First-principles data

## tetragonal GaPt2SrGe (space group P4/nmm), neutral vacant Pt site (Va_Pt) (4-fold site), supercell size: 30 atoms
HISS results
DOS within ~0.4 eV of E_F: 0.430 states/eV per atom

## cubic CrInCs2Cl6 (space group Fm-3m)
HSE06 hybrid DFT results
remark: not the ground state
calculated band gap E_g: 2.31 eV

## 4Hb-tantalum(IV) sulfide
rVV10 results
DOS within ~0.4 eV of E_F: 0.543 states/eV per atom

## tetragonal RhTi2(110) surface (space group I4/mmm), 4.3 Å thin film
r2SCAN meta-GGA results
WF: 4.16 eV

## CsBeBr3 (space group R3m), Se substituting for Br, 1 in 27
r2SCAN meta-GGA results
total magnetization of the cell: 1 μ_B
largest on-site spin moment: 0.403 μ_B

## tetragonal Mg2Ba3(101) surface (space group P4/mmm), 4.2 Å thin film
HSE03 results
remark: doubtful: it includes the strain energy of another functional's geometry
E_surf: 0.45 J/m²

## trigonal TaHfS2Se2 (space group P-3m1), I dopant on a Se site (I_Se), 1-in-8 replacement
HSE06+D3(BJ) results
DOS within ~0.4 eV of E_F: 0.249 states/eV per atom

## trigonal SnGeTe3 (space group P-31m)
r²SCAN+rVV10 results
heat of formation: -0.16 eV per atom

## tetragonal CaBa5 (space group P4/mmm)
HISS results
DOS within ~0.4 eV of E_F: 1.205 states/eV per atom

## marcasite-type nickel diselenide(001) surface, 3.6 Å thin film
GGA-PBEsol results
DOS within ~0.2 eV of E_F: 0.268 states/eV per atom

## orthorhombic VTl2Cl3F3 (space group Fmm2)
GGA-PBEsol results
mean atomic volume: 22.0 A^3/atom

## rhombohedral CoRuVSi3 (space group R3m), neutral vacant Ru site (Va_Ru), supercell size: 24 atoms
HSE06 hybrid DFT results
DOS within ~0.4 eV of E_F: 0.269 states/eV per atom

## monoclinic Zn3Hg2S4Se (space group Cm), Sb dopant on a S site (Sb_S) (site 3 of 4), 1-in-20 replacement
r²SCAN+D3(BJ)-ATM+SOC results
remark: doubtful: it includes the strain energy of another functional's geometry
ΔE_sub: 2.62 eV

## rhombohedral Cu3Ir2Mo3 (space group R32)
HISS results
DOS within ~0.4 eV of E_F: 0.482 states/eV per atom

## SrNiIn4 (space group Cmcm), (110) surface, 12.9 Å film
r2SCAN meta-GGA results
WF: 3.48 eV

## orthorhombic SnAuBa (space group Imm2)
HSE06 hybrid DFT results
DOS within ~0.4 eV of E_F: 0.305 states/eV per atom